Crystal & Case & Theory & Remark & Packing density with the lowest energy per molecule (out of 3.72, 4.35 and 5.21) [molecules/nm²] \\
\hline
(110) face of bare tantalum & ordered monolayer of the thiol C7H8S (R-SH → RS* + ½ H2, R = benzyl) & r2SCAN+rVV10 on rev-vdW-DF2 geometries & this kind of calculation missed its lab check; at one density or more, a packing with broken molecules is lower, so the layer may not last; at one density or more, a ring has leant over, and binds through its carbons & 3.72 \\